At the hybrid DFT (HSE06) level, Sr<sub>19</sub>YAg<sub>8</sub>Zn<sub>4</sub> [Cm] shows a density of states within about 0.4 eV of the Fermi level of 0.681 states/eV per atom.
According to DFT (r2SCAN), an Y<sub>5</sub>CS<sub>5</sub>(100) slab [C2/m] (thickness t = 11.5 Å) has a work function of 3.24 eV.
At the DSH level, a neutral magnesium vacancy (V<sub>Mg</sub>) (site 1 of 3) in Mg<sub>3</sub>CdZn<sub>3</sub>O<sub>7</sub> [R3m] (supercell size: 42 atoms) shows a calculated widest gap near the Fermi level of 1.259 eV, a calculated gap between filled and empty levels of 0.732 eV, a net spin moment of the cell of 2 μB and a largest spin moment on one atom of 0.774 μB.
Experimentally, CrB (Cmcm) has a work function of 3 eV (thermionic emission). According to DFT-PBEsol, a tetragonal chromium monoboride(100) slab [I4<sub>1</sub>/amd] (thickness t = 4.3 Å) has a work function of 4.60 eV.
According to PET-MAD-S 1.6 (machine-learned potential), a La<sub>3</sub>PAs<sub>2</sub>(100) slab [Immm] (thickness t = 8.6 Å) has a surface energy of 1.24 J/m2.
According to DFT (r2SCAN), Ba<sub>2</sub>UMnS<sub>6</sub> [Fm-3m] has a net magnetic moment of 0.50 μB/atom.
According to DFT-PBEsol, a VNbO<sub>4</sub>(100) slab [Cmm2] (thickness t = 6.6 Å) has a work function of 4.75 eV.
According to optB86b-vdW, Sr<sub>2</sub>Pt<sub>3</sub>AuAs<sub>4</sub> [P-4m2] has a density of states within about 0.4 eV of the Fermi level of 0.396 states/eV per atom.
According to TM, a tin-for-indium substitution (Sn<sub>In</sub>) in a sheet of indium monosulfide (1/18 substitution) (remark: doubtful) has a work function of 4.46 eV.
At the rSCAN level, PtSSe [P-3m1] shows a density of states within about 0.4 eV of the Fermi level of 0.116 states/eV per atom.
According to PBEsol+SOC, a BaWFeP<sub>2</sub>(100) slab [I-4m2] (thickness t = 3.8 Å) has a surface energy of 1.45 J/m2.
According to DFT (r2SCAN), a tungsten-for-silicon substitution (W<sub>Si</sub>) in chalcopyrite zinc silicon phosphide [I-42d] (1/8 substitution) has a lattice constant a of 5.387 Å, a lattice constant c of 10.53 Å, a mean distance from the doped site to its 4 nearest neighbours of 2.345 Å and a change in volume per atom of 1.256 %.